Computed values

titanium aluminum nitride (TiAlN2) (No. 141) was studied in r2SCAN, where its mass density equals 4.761 g/cm³, its ⟨d_NN⟩ equals 2.005 Å, its a equals 4.154 Å, its cell parameter along the c axis equals 8.318 Å and its average distance from the Ti site to its 6 nearest neighbors equals 2.113 Å.

Within HSE06, Ba3Mg3AsN2H3 (No. 146) is found to have a mass density of 4.332 g/cm³, a ⟨d_NN⟩ of 2.158 Å, an a of 6.812 Å, a cell parameter along the c axis of 16.91 Å and an average distance from the N site to its 3 nearest neighbors of 2.258 Å.

TiAl (Cm) was studied in r2SCAN, where its mass density equals 3.844 g/cm³, its ⟨d_NN⟩ equals 2.719 Å, its a equals 10.47 Å, its unit-cell edge length b equals 3.135 Å, its cell parameter along the c axis equals 6.183 Å and its cell angle beta (conventional cell) equals 107.2 °. Experimentally, TiAl (L1_0, P4/mmm) has a density of 3.89 g/cm³.

Within r2SCAN, Li2CdSnSe4 (I-42m) is found to have a mass density of 4.456 g/cm³, a ⟨d_NN⟩ of 2.553 Å, an a of 5.927 Å, a cell parameter along the c axis of 11.90 Å and an average distance from the Li site to its 4 nearest neighbors of 2.535 Å. As measured, Li2CdSnSe4 (orthorhombic) has a density of 4.511 g/cm³ (calculated from X-ray cell).

Rb2HgBr3Cl (Cm) was studied in r2SCAN, where its mass density equals 4.314 g/cm³, its ⟨d_NN⟩ equals 2.913 Å, its cell angle beta (conventional cell) equals 119.6 ° and its average distance from the Rb site to its 7 nearest neighbors equals 3.483 Å.

molybdenum tantalum niobium carbide (MoTa2NbC4) (No. 47) was studied in PBEsol, where its mass density equals 11.55 g/cm³, its ⟨d_NN⟩ equals 2.201 Å, its a equals 3.119 Å, its unit-cell edge length b equals 4.423 Å, its cell parameter along the c axis equals 6.242 Å and its average distance from the Mo site to its 6 nearest neighbors equals 2.202 Å.

potassium indium oxide (KInO2) (No. 194) was studied in r2SCAN, where its mass density equals 5.337 g/cm³, its ⟨d_NN⟩ equals 2.343 Å, its a equals 3.306 Å, its cell parameter along the c axis equals 12.23 Å and its average distance from the In site to its 6 nearest neighbors equals 2.222 Å.

scandium bismuth oxide (ScBiO3) (No. 148) was studied in r2SCAN, where its mass density equals 7.287 g/cm³, its ⟨d_NN⟩ equals 2.133 Å, its a equals 5.714 Å, its cell parameter along the c axis equals 14.60 Å and its average distance from the Bi site to its 6 nearest neighbors equals 2.369 Å.

Within r2SCAN, trizirconium tetranitride (No. 12) is found to have a mass density of 5.748 g/cm³, a ⟨d_NN⟩ of 2.172 Å, a unit-cell edge length b of 3.244 Å, a cell parameter along the c axis of 5.704 Å, a cell angle beta (conventional cell) of 105.9 ° and an average distance from the Zr site to its 6 nearest neighbors of 2.234 Å. When Zr3N4 (phase not stated) is measured, the density is 5.9 g/cm³.

CaScP (P4/nmm) was studied in r2SCAN, where its mass density equals 2.927 g/cm³, its ⟨d_NN⟩ equals 2.887 Å, its a equals 4.134 Å, its cell parameter along the c axis equals 7.703 Å and its average distance from the Sc site to its 8 nearest neighbors equals 2.869 Å.

Sn3TiS2Se3 (P3m1) was studied in r2SCAN+rVV10, where its mass density equals 5.189 g/cm³, its ⟨d_NN⟩ equals 2.601 Å, its a equals 3.698 Å, its cell parameter along the c axis equals 19.05 Å and its average distance from the Ti site to its 3 nearest neighbors equals 2.470 Å.

Within r2SCAN, ScAgSSe (R-3m) is found to have a mass density of 5.193 g/cm³, a ⟨d_NN⟩ of 2.648 Å, an a of 4.220 Å, a cell parameter along the c axis of 32.83 Å and an average distance from the Sc site to its 7 nearest neighbors of 2.755 Å.

Within PBEsol, CaPtGa6 intermetallic (No. 123) is found to have a mass density of 7.282 g/cm³, a ⟨d_NN⟩ of 2.609 Å, an a of 4.263 Å and an average distance from the Pt site to its 8 nearest neighbors of 2.561 Å.

Within r2SCAN, PbGe3Te8 (P422) is found to have a mass density of 6.724 g/cm³, a ⟨d_NN⟩ of 2.948 Å, an a of 6.813 Å, a cell parameter along the c axis of 7.693 Å, a mean interatomic distance between lead and its 8 nearest neighbouring atoms of 3.354 Å and a mean interatomic distance between germanium and its 8 nearest neighbouring atoms of 3.209 Å.

Within PBEsol, strontium tin arsenide (SrSnAs) (No. 63) is found to have a mass density of 5.510 g/cm³, a ⟨d_NN⟩ of 2.924 Å, an a of 4.283 Å, a unit-cell edge length b of 18.52 Å, a cell parameter along the c axis of 4.273 Å and an average distance from the Sn site to its 8 nearest neighbors of 3.294 Å.

Within r2SCAN, Pb2Ge2S3Se (No. 166) is found to have a mass density of 6.429 g/cm³, a ⟨d_NN⟩ of 2.842 Å, an a of 4.050 Å, a cell parameter along the c axis of 40.09 Å and an average distance from the Ge site to its 6 nearest neighbors of 2.796 Å.

Within PBEsol, PbSnSSe (Pmm2) is found to have a mass density of 6.834 g/cm³, a ⟨d_NN⟩ of 2.861 Å, an a of 4.183 Å, a unit-cell edge length b of 5.926 Å, a cell parameter along the c axis of 4.284 Å and an average distance from the Pb site to its 6 nearest neighbors of 2.986 Å.

niobium trialuminide (No. 123) was studied in r2SCAN, where its mass density equals 4.387 g/cm³, its ⟨d_NN⟩ equals 2.785 Å, its a equals 2.785 Å, its cell parameter along the c axis equals 8.481 Å and its average distance from the Nb site to its 12 nearest neighbors equals 2.854 Å. As measured, NbAl3 (tetragonal, I4/mmm) has a density of 4.46 g/cm³ (theoretical density).

CuSnSb (P3m1) was studied in PBEsol, where its mass density equals 7.600 g/cm³, its ⟨d_NN⟩ equals 2.612 Å, its a equals 4.004 Å, its cell parameter along the c axis equals 4.785 Å and its average distance from the Cu site to its 6 nearest neighbors equals 2.625 Å.

BaLa2YRu intermetallic (No. 123) was studied in r2SCAN, where its mass density equals 5.518 g/cm³, its ⟨d_NN⟩ equals 3.059 Å, its a equals 5.628 Å, its cell parameter along the c axis equals 5.749 Å and its average distance from the Ba site to its 12 nearest neighbors equals 4.008 Å.

Within r2SCAN, Hg6MgS2Se5 (No. 160) is found to have a mass density of 7.133 g/cm³, a ⟨d_NN⟩ of 2.607 Å, an a of 4.300 Å, a cell parameter along the c axis of 73.57 Å and an average distance from the Mg site to its 4 nearest neighbors of 2.589 Å.

half-Heusler ScPtSb (biaxially strained by -1% in the (110) plane) was studied in r2SCAN, where its mass density equals 9.472 g/cm³, its ⟨d_NN⟩ equals 2.730 Å, its shortest Sc–neighbor distance in the first coordination shell equals 2.729 Å, its maximum distance from Sc to its first-shell neighbors equals 2.753 Å and its lattice strain Δd/d_0 of the (110) planes equals 0.782 %.

MnFe5Al3 intermetallic (No. 42) was studied in PBEsol (remark: doubtful), where its mass density equals 6.811 g/cm³, its ⟨d_NN⟩ equals 2.392 Å, its a equals 3.744 Å, its unit-cell edge length b equals 11.25 Å, its cell parameter along the c axis equals 9.615 Å and its mean interatomic distance between manganese and its 8 nearest neighbouring atoms equals 2.446 Å.

cinnabar-type mercury oxide was studied in rev-vdW-DF2, where its mass density equals 10.81 g/cm³. Experimentally, it has a density of 11.14 g/cm³ (trigonal).